{"formula": "Gd3CCl3", "sg": "I4132", "xc": "r²SCAN", "average on-site plus induced spin moment μs per Gd [Bohr magnetons]": 7.24}
{"formula": "Mg2MnO3", "sg": "Immm", "xc": "r²SCAN", "average on-site plus induced spin moment μs per Mn [Bohr magnetons]": 4.94}